First-principles data

Crystal  Symmetry  Theory  Result
RuC4O4  Ibam  GW (G0W0@r²SCAN)  calculated lowest direct bandgap 3.90 eV; Z_VBM 0.78; QP weight at the CBM 0.75; calculated E_g (with SOC) 3.55 eV; calculated minimum direct band gap with spin-orbit coupling 3.90 eV
Cs2Mn(SeO4)2·6H2O Tutton's salt  -  r²SCAN+U  T_CW 0.14 K
MoTeS  R3m  r²SCAN+rVV10  energy above the hull (EAH) 59 meV per atom; crystal binding energy relative to isolated atoms 4.45 eV atom⁻¹; volumetric mass density 6.60 g cm⁻³; SOC-corrected formation energy -0.584 eV atom⁻¹
hexagonal CaMg2O12S3  P63/m  r2SCAN  absolute value of the nuclear quadrupole coupling constant of magnesium 0.182 MHz; Mg NQR frequency ν_NQR (highest line) 0.055 MHz; main component V_zz of the EFG tensor at S -0.83 ×10²¹ V/m²; EFG asymmetry (S) 0.61; absolute value of the nuclear quadrupole coupling constant of sulfur 1.40 MHz; S NQR frequency ν_NQR (highest line) 0.740 MHz
HgCd2Te3  Cc  r²SCAN+rVV10  mean atoms-in-molecules (AIM) basin volume for Hg 29.8 Å^3; mean atoms-in-molecules (AIM) basin volume for Cd 24.7 Å^3; mean atoms-in-molecules (AIM) basin volume for Te 42.9 Å^3
orthorhombic GaMg5Ni6  Immm  r2SCAN  Ni 3d orbital occupancy per atom 9.1; centre of gravity of the occupied Ni 3d states with respect to the Fermi energy -1.87 eV; Ga 4s orbital occupancy per atom 1.4; centre of gravity of the occupied Ga 4s states with respect to the Fermi energy -7.33 eV; Ga 4p orbital occupancy per atom 3.1; centre of gravity of the occupied Ga 4p states with respect to the Fermi energy -3.69 eV
tetragonal Ag4CuMg3  I4/mmm  r2SCAN  unscreened Drude plasma frequency ħω_p 8.27 eV; lowest plasmon energy 8.06 eV; −ε_1/ε_2 at 633 nm 2.7; solar energy absorption of an opaque layer 16 %; visible light transmission (VLT) through a 10 nm film 43 %; hyperbolic window width 0.00 eV
MgCuZn11  C2/m  r2SCAN  CIE 1976 lightness 90; a* value 0.00; b* (CIELAB color) -1; chroma in the CIE L*a*b* colour space 1